First-principles data

| Formula | Symmetry | Case | Method | Remark | Result |
|---|---|---|---|---|---|
| FeCo<sub>3</sub> | Pmm2, No. 25 | (010) in-plane biaxial strain of -1% | PBE | - | density of states N(E) averaged over approximately E<sub>F</sub> ± 0.2 eV 1.088 states/eV per atom; mean Fermi speed 2.252 10⁵ m/s; spin polarization P close to the Fermi level -71.56 %; max. atomic spin moment m<sub>s</sub> 2.518 μB; E<sub>strain</sub> 2.990 meV atom⁻¹; average in-plane stress (σ<sub>xx</sub> + σ<sub>yy</sub>)/2 (tensile > 0) -4.525 GPa |
| Ni<sub>3</sub>AgBi | P-6m2, No. 187 | - | LDA | without LO-TO splitting | highest optical phonon frequency at Γ 286 cm^-1 |
| Zr<sub>3</sub>VB<sub>4</sub> | Pm, No. 6 | with the lattice vectors of Ti<sub>3</sub>VB<sub>4</sub> | PBEsol | - | density of states N(E) averaged over approximately E<sub>F</sub> ± 0.2 eV 0.582 states/eV per atom |
| VMoS<sub>5</sub> | I4mm, No. 107 | - | PET-OMAD-S (machine-learned potential) | - | V/N 29.3 A^3/atom |
| La<sub>3</sub>AlO<sub>6</sub> | Cm, No. 8 | - | MACE-MPA-0 (machine-learned potential) | - | enthalpy of formation -3.41 eV/atom |
| Cu<sub>2</sub>ThN<sub>2</sub> | P-3, No. 147 | pressure: 6 GPa | HSE06+D4 | - | calculated energy gap 1.98 eV |
| InGaSe<sub>2</sub> | P6<sub>3</sub>mc, No. 186 | (0001) in-plane biaxial strain of -0.5% | PBE+D3(BJ) | - | E<sub>strain</sub> 0.470 meV atom⁻¹; average in-plane stress (σ<sub>xx</sub> + σ<sub>yy</sub>)/2 (tensile > 0) -0.468 GPa |
| Co3TlN | Pm-3m | - | PBEsol | - | density of states N(E) averaged over approximately E<sub>F</sub> ± 0.2 eV 0.705 states/eV per atom; spin polarization P close to the Fermi level -40.74 %; max. atomic spin moment m<sub>s</sub> 0.963 μB |